Simulation summary

[r2SCAN meta-GGA] hexagonal Ni6PtSb in P-6m2, hexagonal: average Bader volume of Ni = 10.7 Å3, average Bader volume of Pt = 17.0 Å3, average Bader volume of Sb = 16.2 Å3
[r2SCAN meta-GGA] tetragonal SrCa4Pd5 in P4/mmm, tetragonal (remark: metallic, and in good metals electrons carry most of the heat): K/G = 2.55, longitudinal speed of sound = 3.90 km/s, speed of sound (transverse waves) = 1.98 km/s, mean acoustic wave velocity = 2.22 km/s, Debye characteristic temperature = 235 K, theoretical minimum κL = 0.55 W m-1 K-1
[r2SCAN+U] monoclinic NaMgTiCl6 in C2/c, monoclinic: calculated VBM–CBM gap = 1.71 eV
[r2SCAN+rVV10] TaOIBrCl in C2/m: per-atom electron population of the occupied Br(4p) states = 5.3, bromine 4p band centre (filled states only, valence band top at zero) = -2.52 eV, per-atom electron population of the occupied Cl(3p) states = 5.3, chlorine 3p band centre (filled states only, valence band top at zero) = -3.17 eV
[r2SCAN meta-GGA] monoclinic In2Ga4Bi in P2/m, monoclinic: plasma frequency = 8.02 eV, Fermi-surface rms average of vF = 11.9 ×10⁵ m/s, ρλ = 9.61 ×10⁻¹⁶ Ω m², ωp,min = 5.78 eV, maximum plasma energy ħω_p = 9.05 eV, best-axis ρλ = 7.68 ×10⁻¹⁶ Ω m²
[r2SCAN+U shifted to the HSE06 gap] monoclinic SrCuCoF6 in C2, monoclinic: 589 nm refractive index for polarization 29° off the c-axis = 1.46, n(589 nm) at 31° from the a axis = 1.50, real part of the refractive index for E ∥ b at 589 nm = 1.50
[r2SCAN+rVV10] tetragonal La2CoZnBi in P4/mmm, tetragonal: shortest Co–Zn bond length = 2.34 Å, shortest La–Co bond length = 2.61 Å, shortest La–Bi bond length = 3.50 Å
[r2SCAN meta-GGA] β1-Mg3In: partial DOS of In 5s states at EF per eV and In atom = 0.077, partial DOS of In 5p states at EF per eV and In atom = 0.65